crystal  space group  system  method  theoretical electronic band gap [eV]  measured
TiMo intermetallic  Amm2  -  DFT (LDA)  0.00  -
Au<sub>7</sub>Sn intermetallic  Fm-3m  -  hybrid DFT (HSE06)  0.00  -
LaC8  P6/mmm  -  hybrid DFT (HSE06)  0.00  -
ordered In<sub>0.6</sub>Al<sub>0.4</sub>P<sub>0.8</sub>Sb<sub>0.2</sub>  Imm2  uniaxially strained by +1.6% along [100]  DD-r2SCANH  1.54  -
strontium palladium gallium phosphide (SrPd<sub>2</sub>GaP)  I4mm  -  r2SCAN+SOC  0.00  -
L12 Tl<sub>3</sub>Y  -  -  DFT-PBEsol  0.00  band gap = 0 eV (L1_2, a metal, no gap)
Sc5Co4Ni  P4/mmm  +1.6% uniaxial strain along [100]  HISS  0.00  -
ordered Mg<sub>0.25</sub>Cd<sub>0.75</sub>Se<sub>0.25</sub>Te<sub>0.5</sub>S<sub>0.25</sub>  Pm  -  hybrid DFT (HSE06)  1.22  -